Calculated properties

Ir self-diffusion along the coincidence interface of Ir(111) with Si-terminated 3C-SiC(111), domain-matched at 4:3 surface unit cells, 30° twist, SiC carrying strains of 1.9% and 1.9% by PBEsol (remark: the same calculation in r2SCAN missed its lab check; an idealized interface) → activation energy for diffusion along [-101] (including any defect formation energy) 3.97 eV, activation energy for diffusion along [1-21] (including any defect formation energy) 3.97 eV, activation energy difference relative to bulk diffusion, along the easiest direction -0.73 eV
C diffusion along the Σ9 (114)[1-10] symmetric tilt grain boundary in bcc W by r2SCAN (remark: this method missed its lab check) → activation energy for diffusion along [1-10] (including any defect formation energy) 1.70 eV, activation energy for diffusion along [22-1] (including any defect formation energy) 3.89 eV, activation energy difference relative to bulk diffusion, along the easiest direction 0.09 eV, Q_gb,min − Q_bulk + E_seg -3.12 eV
Al diffusion along the coincidence interface of Cu(111) with β-Si3N4(0001), domain-matched at 9:1 surface unit cells, 0° twist, Si₃N₄ carrying strains of -0.3% and -0.3% by PBEsol (remark: the same calculation in r2SCAN missed its lab check; an idealized interface) → activation energy for diffusion along [-101] (including any defect formation energy) 1.74 eV, activation energy for diffusion along [1-21] (including any defect formation energy) 1.74 eV, activation energy difference relative to bulk diffusion, along the easiest direction -0.24 eV, Q_gb,min − Q_bulk + E_seg -0.46 eV
O diffusion along the Σ3(112)[1-10] symmetric tilt GB in fcc Al by RPBE (remark: the same calculation in r2SCAN missed its lab check) → activation energy for diffusion along [1-10] (including any defect formation energy) 0.38 eV, activation energy for diffusion along [11-1] (including any defect formation energy) 0.90 eV, activation energy difference relative to bulk diffusion, along the easiest direction -0.63 eV, Q_gb,min − Q_bulk + E_seg -0.74 eV
diffusion of Cd along the fcc Cu Σ5 (310)[001] symmetric tilt GB by r2SCAN (remark: this method missed its lab check; may depend on the cell's width) → activation energy for diffusion along [001] (including any defect formation energy) 1.68 eV, activation energy difference relative to bulk diffusion, along the easiest direction -0.04 eV, Q_gb,min − Q_bulk + E_seg -1.06 eV
Ti diffusion in bulk hcp Ru by RPBE (remark: the same calculation in r2SCAN missed its lab check) → total activation energy for diffusion 4.73 eV
Mo self-diffusion along the Σ3 (112)[1-10] symmetric tilt grain boundary in bcc Mo by PBEsol (remark: the same calculation in r2SCAN missed its lab check) → activation energy for diffusion along [1-10] (including any defect formation energy) 3.95 eV, activation energy for diffusion along [11-1] (including any defect formation energy) 3.74 eV
diffusion of Ge along the fcc Au Σ5 (310)[001] symmetric tilt GB by r2SCAN (remark: this method missed its lab check) → activation energy for diffusion along [1-30] (including any defect formation energy) 0.64 eV
Rh self-diffusion along the Σ11 (113)[1-10] symmetric tilt grain boundary in fcc Rh by r2SCAN (remark: this method missed its lab check) → activation energy for diffusion along [1-10] (including any defect formation energy) 2.32 eV, activation energy for diffusion along [33-2] (including any defect formation energy) 3.24 eV, activation energy difference relative to bulk diffusion, along the easiest direction -1.38 eV
nickel grain boundary diffusion in fcc silver at the Σ9 (221)[1-10] symmetric tilt GB by PBEsol (remark: the same calculation in r2SCAN missed its lab check) → activation energy for diffusion along [1-10] (including any defect formation energy) 0.85 eV, activation energy for diffusion along [11-4] (including any defect formation energy) 1.26 eV
C migration along the N-terminated Rh(111)/TiN(111) coincidence interface, domain-matched at 16:13 surface unit cells, 13.9° twist, TiN carrying strains of -0.4% and -0.4% by r2SCAN (remark: this method missed its lab check; an idealized interface) → activation energy for diffusion along [-101] (including any defect formation energy) 1.18 eV, activation energy for diffusion along [1-21] (including any defect formation energy) 1.18 eV, activation energy difference relative to bulk diffusion, along the easiest direction -0.43 eV, Q_gb,min − Q_bulk + E_seg -0.57 eV
Ir self-diffusion along the coincidence interface of Ir(111) with Al-terminated α-Al2O3(0001), domain-matched at 3:1 surface unit cells, 30° twist, Al₂O₃ carrying strains of -1.1% and -1.1% by r2SCAN (remark: this method missed its lab check; an idealized interface; the cell's two interfaces act on each other across the thin layer) → activation energy for diffusion along [-101] (including any defect formation energy) 3.29 eV, activation energy for diffusion along [1-21] (including any defect formation energy) 3.29 eV, activation energy difference relative to bulk diffusion, along the easiest direction -1.03 eV
grain boundary self-diffusion along the (11-21)[1-100] symmetric tilt boundary in hcp Ti by PBEsol (remark: the same calculation in r2SCAN missed its lab check) → activation energy for diffusion along [1-100] (including any defect formation energy) 1.76 eV, activation energy for diffusion along [11-2-6] (including any defect formation energy) 1.76 eV
Ir self-diffusion along the coincidence interface of Ir(111) with N-terminated wurtzite AlN(000-1), domain-matched at 4:3 surface unit cells, 30° twist, AlN carrying strains of 1% and 1% by r2SCAN (remark: this method missed its lab check; an idealized interface) → activation energy for diffusion along [-101] (including any defect formation energy) 2.93 eV, activation energy for diffusion along [1-21] (including any defect formation energy) 2.93 eV, activation energy difference relative to bulk diffusion, along the easiest direction -1.39 eV